{"compound": "perovskite CsCdF3", "system": "(111)-plane biaxial strain: +3%, cell clamped out of plane", "method": "DFT (r2SCAN)", "E_strained − E_unstrained [meV atom⁻¹]": 12.19, "average of the two in-plane principal stresses (tension taken as positive) [GPa]": 3.792}
{"compound": "magnesium zinc oxide (MgZn2O3)", "space_group": "Imm2", "system": "-1% strain applied along the [010] axis", "method": "DFT-PBE", "E_strained − E_unstrained [meV atom⁻¹]": 0.485, "uniaxial stress (tension positive) [GPa]": -1.182}
{"compound": "niobium tungsten molybdenum selenide (NbW2MoSe8)", "space_group": "P3m1", "system": "(0001) plane strained biaxially by -2.4%", "method": "GFN1-xTB (tight binding)", "calculated bandgap [eV]": 0.00}
{"compound": "SnS", "system": "sheet", "method": "DFT-PBEsol", "IP [eV]": 4.46}
{"compound": "rubidium ruthenium germanide (RbRu2Ge2)", "space_group": "Fddd", "system": "(100) plane strained biaxially by +1%", "method": "DFT-PBE", "longest Ru bond length in the first coordination shell [Å]": 2.459, "out-of-plane strain ε⊥ for the (100) orientation [%]": -1.362}
{"compound": "LiMnSeTe", "space_group": "Cm", "system": "+1.5% strain applied along the [100] axis", "method": "DFT-PBEsol", "longest Se bond length in the first coordination shell [Å]": 2.523, "average strain perpendicular to the loading direction [%]": -0.560}
{"compound": "lead zinc sulfide (PbZnS2)", "space_group": "P-6m2", "method": "DFT (LDA)", "remark": "doubtful", "directional harmonic mean hole mass ⟨1/mh*⟩⁻¹ [m0]": 0.590}
{"compound": "VWS2Se2", "space_group": "P3m1", "method": "DFT (LDA)", "net magnetization [μ_B/atom]": 0.00}